Relaxed structures from a DFT study of Ge on As's site at the As core of the Lomer edge dislocation in GaAs (F-43m)

They can include metastable forms and reference structures, such as a clean host or a free molecule. Learned potentials proposed many of the starting structures, and made any amorphous part.

The defect in the dipole's cell (As279Ga280Ge, charge -1), relaxed in r2SCAN:
560
Lattice="19.9079 -20.1493 -2.0116 19.9108 20.1493 1.9971 0 0 16.0337" pbc="T T T"
Ga 19.947 -18.003 -0.008
As 22.042 -16.566 -0.008
As 18.07 -16.512 -0.008
Ga 20.439 -12.25 -0.008
Ga 24.431 -12.284 -0.009
Ga 16.543 -12.142 -0.006
Ga 12.629 -11.979 -0.006
As 26.51 -10.885 -0.01
As 18.53 -10.756 -0.007
As 22.452 -10.814 -0.009
As 10.614 -10.671 -0.005
As 14.636 -10.678 -0.006
Ga 8.633 -6.674 -0.004
Ga 12.6 -6.671 -0.005
Ga 16.501 -6.563 -0.006
Ga 20.372 -6.477 -0.008
Ga 24.382 -6.466 -0.01
Ga 28.464 -6.375 -0.011
Ga 32.571 -6.374 -0.012
As 10.615 -5.36 -0.004
As 6.727 -5.223 -0.003
As 14.506 -5.222 -0.005
As 18.358 -5.038 -0.007
As 22.32 -5.031 -0.008
As 26.357 -4.973 -0.01
As 34.686 -4.973 -0.012
As 30.519 -4.853 -0.011
Ga 9.399 -1.237 -0.005
Ga 11.834 -1.236 -0.004
Ga 5.553 -0.822 -0.002
Ga 15.68 -0.819 -0.007
Ga 1.539 -0.742 -0.001
Ga 19.698 -0.736 -0.008
Ga 23.771 -0.691 -0.009
Ga 37.32 -0.696 -0.014
Ga 27.724 -0.601 -0.009
Ga 33.221 -0.611 -0.012
Ga 25.141 2.181 1.95
As 19.551 -19.404 1.996
Ga 18.288 -15.096 1.997
Ga 22.256 -15.142 1.996
As 20.326 -13.674 1.996
As 24.345 -13.739 1.995
As 16.474 -13.519 1.999
Ga 18.53 -9.362 1.998
Ga 22.455 -9.367 1.995
Ga 26.5 -9.394 1.994
Ga 30.522 -9.402 1.993
Ga 10.616 -9.329 1.999
Ga 14.627 -9.332 1.998
As 8.606 -8.015 2.001
As 12.625 -8.013 1.999
As 16.578 -7.933 1.998
As 20.47 -7.903 1.997
As 24.464 -7.931 1.994
As 28.51 -7.877 1.993
Ga 10.617 -4.027 2
Ga 6.845 -3.862 2.001
Ga 14.391 -3.86 1.999
Ga 18.169 -3.623 1.997
Ga 22.138 -3.606 2.005
Ga 26.225 -3.515 1.999
Ga 34.817 -3.514 1.991
Ga 30.495 -3.356 1.996
As 8.792 -2.51 2
As 12.441 -2.512 2
As 5.12 -2.213 2.002
As 16.116 -2.213 1.997
As 20.057 -2.15 1.995
As 24.057 -2.137 1.995
As 36.986 -2.117 1.99
As 28.228 -2.021 1.982
As 32.816 -2.022 1.989
Ga 8.184 1.911 2.002
Ga 13.053 1.911 1.999
Ga 4.053 2.098 2.003
Ga 17.186 2.1 1.996
Ga 21.208 2.149 1.986
Ga 35.918 2.207 1.989
Ga 28.779 2.676 1.972
Ga 32.256 2.685 1.989
As 10.616 3.107 2.001
As 6.239 3.467 2.002
As 14.995 3.468 1.999
As 19.103 3.585 1.997
As 23.082 3.641 2.002
As 26.761 3.939 2.007
As 34.279 3.935 1.993
As 30.517 4.274 1.99
Ga 8.599 7.718 2.001
Ga 12.633 7.718 2
Ga 16.71 7.866 1.998
Ga 20.702 7.898 1.996
Ga 24.596 8.003 1.993
Ga 28.511 8.17 1.992
As 10.616 9.242 2
As 14.629 9.265 1.999
As 18.687 9.338 1.998
As 22.61 9.396 1.995
As 26.502 9.471 1.994
Ga 24.643 13.586 1.994
Ga 16.757 13.683 1.999
Ga 20.77 13.674 1.997
As 18.82 15.123 1.997
As 22.785 15.112 1.996
Ga 19.946 -18.004 4.001
As 22.041 -16.566 4
As 18.069 -16.513 4
Ga 20.438 -12.251 4.001
Ga 24.431 -12.285 3.999
Ga 16.543 -12.142 4.003
Ga 12.628 -11.979 4.003
As 26.51 -10.887 3.998
As 18.53 -10.756 4.002
As 22.452 -10.815 3.999
As 10.617 -10.667 4.006
As 14.636 -10.678 4.003
Ga 8.633 -6.673 4.005
Ga 12.601 -6.671 4.002
Ga 16.5 -6.563 4.003
Ga 20.368 -6.483 4.005
Ga 24.38 -6.472 4.001
Ga 28.466 -6.381 4
Ga 32.575 -6.378 3.997
As 10.616 -5.36 4.004
As 6.727 -5.222 4.005
As 14.506 -5.221 4.003
As 18.358 -5.039 4.001
As 22.317 -5.041 4.006
As 26.358 -4.981 3.999
As 34.687 -4.973 3.995
As 30.523 -4.859 3.997
Ga 9.401 -1.236 4.004
Ga 11.836 -1.236 4.004
Ga 5.553 -0.822 4.006
Ga 15.687 -0.821 4.001
Ga 1.537 -0.742 4.007
Ga 19.708 -0.742 3.998
Ga 23.752 -0.703 3.989
Ga 37.317 -0.697 3.994
Ga 27.812 -0.625 3.991
Ga 33.219 -0.619 3.992
As 7.75 0.53 4.006
As 13.486 0.53 4.002
As 3.676 0.694 4.008
As 17.563 0.695 4
As 21.6 0.744 3.994
As 25.634 0.828 4
As 35.423 0.818 3.993
As 29.274 1.344 3.989
As 31.761 1.348 3.993
Ga 10.617 4.633 4.005
Ga 6.402 4.91 4.006
Ga 14.833 4.91 4.003
Ga 18.888 5.008 4
Ga 22.85 5.052 3.995
Ga 26.685 5.312 3.996
Ga 34.369 5.306 3.996
Ga 30.521 5.575 3.992
As 8.581 6.213 4.005
As 12.652 6.213 4.004
As 16.796 6.412 4.003
As 20.814 6.481 4.003
As 24.664 6.633 4.001
As 28.519 6.847 4.002
As 32.532 6.837 3.996
Ga 14.638 10.756 4.003
Ga 18.684 10.783 4.002
Ga 22.61 10.789 3.999
Ga 26.514 10.816 3.998
As 16.674 12.222 4.003
As 24.563 12.218 3.999
As 12.627 12.274 4.003
As 20.669 12.251 4.001
Ga 22.98 16.525 4
Ga 19.006 16.555 4.002
As 21.091 18.002 4
As 19.551 -19.404 6.005
Ga 18.287 -15.097 6.005
Ga 22.255 -15.143 6.004
As 20.325 -13.675 6.004
As 24.345 -13.74 6.003
As 16.472 -13.521 6.006
Ga 18.529 -9.364 6.008
Ga 22.455 -9.37 6.004
Ga 26.5 -9.397 6.003
Ga 10.619 -9.325 6.008
Ga 14.627 -9.332 6.007
As 8.606 -8.013 6.009
As 12.627 -8.01 6.007
As 16.578 -7.933 6.007
As 20.469 -7.906 6.008
As 24.464 -7.935 6.004
As 28.511 -7.881 6.002
Ga 10.617 -4.027 6.008
Ga 6.846 -3.861 6.009
Ga 14.392 -3.86 6.008
Ga 18.169 -3.625 6.005
Ga 22.14 -3.599 6.003
Ga 26.225 -3.523 6.002
Ga 34.821 -3.518 6
Ga 30.513 -3.365 6
As 8.793 -2.51 6.008
As 12.442 -2.512 6.009
As 5.12 -2.213 6.011
As 16.117 -2.213 6.006
As 20.057 -2.15 6.004
As 24.066 -2.12 6.001
As 36.986 -2.117 5.998
As 28.226 -2.025 6.001
As 32.819 -2.023 5.999
Ga 8.184 1.911 6.01
Ga 13.056 1.91 6.007
Ga 4.052 2.098 6.012
Ga 17.189 2.098 6.004
Ga 21.205 2.141 5.999
Ga 25.138 2.192 6.001
Ga 35.917 2.205 5.997
Ga 28.787 2.68 5.995
Ga 32.252 2.681 5.998
As 10.617 3.106 6.008
As 6.239 3.466 6.01
As 14.997 3.467 6.007
As 19.106 3.584 6.005
As 23.077 3.637 6.003
As 26.767 3.935 6.001
As 34.276 3.932 5.999
As 30.521 4.279 6
Ga 8.6 7.718 6.009
Ga 12.633 7.718 6.008
Ga 16.71 7.865 6.007
Ga 20.701 7.901 6.006
Ga 24.596 8.008 6.003
Ga 28.513 8.177 6.005
As 10.616 9.241 6.009
As 14.629 9.265 6.008
As 18.687 9.339 6.007
As 22.609 9.398 6.005
As 26.502 9.474 6.004
Ga 24.643 13.587 6.003
Ga 16.758 13.683 6.007
Ga 20.771 13.675 6.005
As 18.82 15.123 6.006
As 22.785 15.113 6.004
Ga 19.946 -18.004 8.01
As 22.041 -16.566 8.008
As 18.069 -16.513 8.009
Ga 20.438 -12.252 8.009
Ga 24.431 -12.286 8.007
Ga 16.541 -12.144 8.01
Ga 12.628 -11.979 8.012
As 26.511 -10.889 8.007
As 18.528 -10.759 8.01
As 22.452 -10.817 8.008
As 10.617 -10.667 8.01
As 14.636 -10.679 8.011
Ga 8.634 -6.673 8.014
Ga 12.601 -6.67 8.012
Ga 16.501 -6.563 8.011
Ga 20.371 -6.478 8.009
Ga 24.38 -6.472 8.007
Ga 28.466 -6.382 8.006
Ga 32.576 -6.379 8.005
As 10.616 -5.36 8.013
As 6.727 -5.222 8.014
As 14.507 -5.221 8.012
As 18.359 -5.038 8.009
As 22.321 -5.031 8.008
As 26.358 -4.979 8.007
As 34.688 -4.974 8.005
As 30.522 -4.858 8.006
Ga 9.402 -1.236 8.012
Ga 11.837 -1.236 8.013
Ga 5.553 -0.822 8.015
Ga 15.688 -0.821 8.01
Ga 1.537 -0.742 8.016
Ga 19.705 -0.744 8.009
Ga 23.741 -0.704 8.008
Ga 37.317 -0.697 8.003
Ga 27.821 -0.625 8.007
Ga 33.221 -0.621 8.005
As 7.75 0.529 8.014
As 13.487 0.529 8.011
As 3.676 0.694 8.016
As 17.563 0.695 8.009
As 21.597 0.744 8.009
As 25.632 0.816 8.009
As 35.423 0.818 8.003
As 29.277 1.346 8.006
As 31.763 1.346 8.005
Ga 10.618 4.632 8.013
Ga 6.402 4.909 8.014
Ga 14.835 4.909 8.011
Ga 18.89 5.005 8.01
Ga 22.855 5.047 8.009
Ga 26.68 5.303 8.006
Ga 34.367 5.304 8.004
Ga 30.521 5.576 8.005
As 8.582 6.212 8.013
As 12.653 6.212 8.012
As 16.798 6.411 8.011
As 20.817 6.477 8.009
As 24.665 6.632 8.007
As 28.514 6.84 8.006
As 32.532 6.837 8.004
Ga 10.615 10.746 8.014
Ga 14.639 10.755 8.012
Ga 18.684 10.785 8.011
Ga 22.61 10.791 8.008
Ga 26.514 10.819 8.007
As 16.674 12.222 8.011
As 24.562 12.22 8.007
As 12.628 12.272 8.012
As 20.668 12.252 8.009
Ga 22.98 16.525 8.009
Ga 19.007 16.555 8.01
As 21.091 18.002 8.009
As 19.551 -19.404 10.014
Ga 18.288 -15.096 10.014
Ga 22.256 -15.143 10.013
As 20.326 -13.675 10.013
As 24.345 -13.74 10.012
As 16.473 -13.519 10.015
Ga 18.529 -9.364 10.013
Ga 22.455 -9.37 10.011
Ga 26.5 -9.397 10.01
Ga 10.616 -9.33 10.017
Ga 14.626 -9.332 10.015
As 8.606 -8.015 10.018
As 12.625 -8.014 10.016
As 16.578 -7.933 10.015
As 20.469 -7.906 10.01
As 24.464 -7.935 10.01
As 28.511 -7.88 10.01
Ga 10.617 -4.027 10.017
Ga 6.846 -3.861 10.018
Ga 14.392 -3.86 10.016
Ga 18.169 -3.624 10.014
Ga 22.14 -3.599 10.013
Ga 26.225 -3.523 10.011
Ga 34.821 -3.518 10.009
Ga 30.513 -3.365 10.011
As 8.793 -2.51 10.017
As 12.442 -2.512 10.017
As 5.12 -2.213 10.02
As 16.117 -2.213 10.015
As 20.057 -2.149 10.015
As 24.066 -2.121 10.014
As 36.986 -2.117 10.008
As 28.226 -2.025 10.013
As 32.819 -2.023 10.01
Ga 8.184 1.911 10.019
Ga 13.056 1.91 10.016
Ga 4.052 2.098 10.02
Ga 17.189 2.098 10.015
Ga 21.205 2.141 10.018
Ga 25.137 2.194 10.015
Ga 35.917 2.205 10.008
Ga 28.787 2.68 10.017
Ga 32.252 2.681 10.011
As 10.617 3.106 10.017
As 6.239 3.466 10.019
As 14.997 3.467 10.016
As 19.106 3.584 10.015
As 23.076 3.637 10.015
As 26.767 3.936 10.012
As 34.276 3.932 10.009
As 30.521 4.279 10.011
Ga 8.6 7.716 10.018
Ga 12.634 7.717 10.016
Ga 16.711 7.865 10.015
Ga 20.702 7.9 10.013
Ga 24.596 8.007 10.012
Ga 28.513 8.177 10.008
As 10.617 9.24 10.017
As 14.63 9.264 10.016
As 18.687 9.339 10.014
As 22.609 9.398 10.011
As 26.502 9.474 10.01
Ga 24.644 13.587 10.012
Ga 16.759 13.683 10.016
Ga 20.771 13.675 10.014
As 18.82 15.123 10.014
As 22.785 15.113 10.013
Ga 19.947 -18.003 12.018
As 22.042 -16.566 12.017
As 18.07 -16.512 12.018
Ga 20.438 -12.251 12.017
Ga 24.431 -12.285 12.016
Ga 16.543 -12.142 12.019
Ga 12.629 -11.979 12.02
As 26.51 -10.886 12.015
As 18.53 -10.756 12.018
As 22.452 -10.815 12.016
As 10.615 -10.671 12.021
As 14.636 -10.678 12.019
Ga 8.633 -6.674 12.022
Ga 12.6 -6.672 12.02
Ga 16.5 -6.563 12.019
Ga 20.368 -6.482 12.013
Ga 24.38 -6.472 12.013
Ga 28.466 -6.38 12.013
Ga 32.575 -6.378 12.013
As 10.615 -5.36 12.021
As 6.727 -5.223 12.022
As 14.506 -5.222 12.02
As 18.358 -5.039 12.018
As 22.317 -5.04 12.011
As 26.358 -4.981 12.014
As 34.688 -4.974 12.014
As 30.523 -4.859 12.015
Ga 9.401 -1.236 12.021
Ga 11.836 -1.236 12.022
Ga 5.553 -0.822 12.024
Ga 15.687 -0.821 12.02
Ga 1.537 -0.742 12.025
Ga 19.708 -0.742 12.021
Ga 23.753 -0.703 12.026
Ga 37.316 -0.697 12.012
Ga 27.813 -0.625 12.022
Ga 33.22 -0.619 12.017
As 7.75 0.529 12.023
As 13.486 0.53 12.02
As 3.676 0.694 12.025
As 17.563 0.695 12.019
As 21.601 0.744 12.023
As 25.634 0.827 12.015
As 35.423 0.818 12.012
As 29.274 1.345 12.023
As 31.761 1.347 12.016
Ga 10.617 4.633 12.021
Ga 6.402 4.909 12.023
Ga 14.833 4.91 12.02
Ga 18.888 5.008 12.02
Ga 22.85 5.051 12.023
Ga 26.686 5.313 12.016
Ga 34.369 5.306 12.013
Ga 30.521 5.575 12.018
As 8.581 6.212 12.022
As 12.652 6.212 12.021
As 16.796 6.412 12.019
As 20.814 6.481 12.015
As 24.664 6.633 12.013
As 28.519 6.847 12.01
As 32.532 6.836 12.013
Ga 10.615 10.746 12.021
Ga 14.639 10.755 12.02
Ga 18.685 10.783 12.019
Ga 22.61 10.789 12.017
Ga 26.514 10.816 12.016
As 16.675 12.221 12.02
As 24.563 12.218 12.016
As 12.629 12.272 12.021
As 20.669 12.25 12.018
Ga 22.98 16.525 12.018
Ga 19.007 16.555 12.019
As 21.091 18.002 12.018
As 19.554 -19.404 14.022
Ga 18.288 -15.096 14.022
Ga 22.256 -15.142 14.021
As 20.327 -13.674 14.021
As 24.345 -13.739 14.02
As 16.474 -13.519 14.023
Ga 18.53 -9.362 14.023
Ga 22.455 -9.367 14.02
Ga 26.5 -9.394 14.019
Ga 30.522 -9.402 14.018
Ga 10.616 -9.33 14.025
Ga 14.627 -9.332 14.023
As 8.606 -8.016 14.026
As 12.625 -8.014 14.024
As 16.578 -7.933 14.023
As 20.47 -7.903 14.021
As 24.464 -7.931 14.02
As 28.51 -7.877 14.019
Ga 10.617 -4.028 14.025
Ga 6.845 -3.862 14.026
Ga 14.391 -3.86 14.024
Ga 18.168 -3.623 14.022
Ga 22.138 -3.606 14.013
Ga 26.227 -3.515 14.015
Ga 34.818 -3.515 14.018
Ga 30.495 -3.355 14.015
As 8.792 -2.511 14.025
As 12.441 -2.512 14.026
As 5.12 -2.214 14.028
As 16.115 -2.213 14.024
As 20.056 -2.15 14.024
As 24.058 -2.137 14.021
As 36.986 -2.117 14.016
As 28.228 -2.019 14.033
As 32.816 -2.022 14.02
Ga 8.184 1.911 14.027
Ga 13.053 1.911 14.024
Ga 4.053 2.098 14.029
Ga 17.186 2.101 14.023
Ga 21.208 2.149 14.031
Ga 35.918 2.207 14.016
Ga 28.778 2.677 14.04
Ga 32.256 2.685 14.02
As 10.616 3.106 14.025
As 6.239 3.467 14.027
As 14.994 3.468 14.024
As 19.103 3.585 14.023
As 23.083 3.64 14.015
As 26.76 3.939 14.005
As 34.279 3.935 14.016
As 30.517 4.274 14.02
Ga 8.599 7.718 14.026
Ga 12.633 7.718 14.025
Ga 16.71 7.865 14.024
Ga 20.702 7.898 14.022
Ga 24.596 8.003 14.022
Ga 28.511 8.17 14.021
As 10.616 9.241 14.026
As 14.629 9.265 14.024
As 18.687 9.338 14.023
As 22.61 9.396 14.02
As 26.502 9.471 14.02
Ga 24.643 13.586 14.02
Ga 16.759 13.683 14.024
Ga 20.771 13.674 14.022
As 18.82 15.123 14.023
As 22.785 15.112 14.021
Ga 25.142 2.179 14.065
As 7.75 0.53 16.031
As 13.481 0.531 16.028
As 3.677 0.694 16.033
As 17.553 0.696 16.026
As 21.59 0.738 16.025
Ge 25.621 0.816 16.025
As 35.429 0.818 16.02
As 29.276 1.31 16.023
As 31.768 1.354 16.021
Ga 10.616 4.633 16.03
Ga 6.402 4.91 16.031
Ga 14.832 4.911 16.028
Ga 18.888 5.008 16.027
Ga 22.852 5.043 16.025
Ga 26.68 5.292 16.023
Ga 34.369 5.306 16.021
Ga 30.522 5.576 16.022
As 8.581 6.213 16.03
As 12.651 6.213 16.029
As 16.795 6.413 16.028
As 20.816 6.477 16.026
As 24.666 6.627 16.024
As 28.512 6.836 16.023
As 32.532 6.837 16.021
Ga 14.638 10.756 16.029
Ga 18.684 10.783 16.027
Ga 22.61 10.788 16.025
Ga 26.514 10.815 16.024
As 16.674 12.221 16.028
As 24.563 12.217 16.024
As 12.627 12.274 16.03
As 20.669 12.25 16.026
Ga 22.98 16.525 16.026
Ga 19.007 16.555 16.027
As 21.091 18.001 16.026
